We ran PBE on PbSn<sub>2</sub>Y (P4/mmm) and found that its mass density is 8.075 g/cc, its average nearest-neighbor distance ⟨d<sub>NN</sub>⟩ is 3.371 angstrom, its a-axis lattice constant is 4.828 angstrom, its c is 4.706 angstrom and its mean Y-site bond distance (CN = 12) is 3.386 angstrom.
We ran PBEsol on MoW<sub>2</sub>Si<sub>6</sub> (C222) (-0.75% axial strain in the [100] direction) and found that its maximum first-shell bond length around molybdenum is 2.677 angstrom and its average lateral strain is 0.145 %.
When Bi2O3 (R-3c) is calculated with PBE, the min. optical phonon freq. at Γ (imag. as negative) is 67.56 1/cm.
We ran LDA on a two-dimensional (2D) nanosheet of In<sub>3</sub>Se<sub>2</sub>S (remark: doubtful) and found that its electron affinity χ is 4.8 eV.